Computed values

Q: What does r2SCAN meta-GGA give for a neutral Ga vacancy (VGa) in MgGaBr3 in Pnma, #62 (in the gallium-rich limit)?
A: The defect formation energy is 0.84 eV.

Task: estimate the r2SCAN meta-GGA result for Ta22TlGa5SnC16 in R3m, #160.
Answer: energy of formation -0.60 eV/atom

Q: What does HSE06 hybrid DFT give for K4Sc2S5 in P21/c?
A: The calculated least direct gap is 2.95 eV.

Q: What does HSE06 hybrid DFT give for Cs2TiS3 in Cmcm?
A: The calculated band gap is 2.23 eV.

Q: What does r2SCAN meta-GGA give for Zr3In2C2 in R-3m?
A: The density is 6.99 g/cm³, the energy above competing phases is 45 meV/atom, the cohesive energy is 6.04 eV/atom and the states at Fermi level is 0.55 per eV per atom.

Task: estimate the DD-r²SCANH with spin-orbit coupling result for scheelite-type strontium molybdate.
Answer: excess of the least direct gap over the band gap by DD-r2SCANH 0.00 eV

Task: estimate the r2SCAN meta-GGA result for the (132) surface of La3GaN in Cmcm (remark: perhaps lowered by a distortion).
Answer: surface energy 0.77 J/m2

Q: What does HSE06 hybrid DFT give for Sr15Fe2Ti8O35 in C2/c?
A: The calculated band gap is 2.24 eV.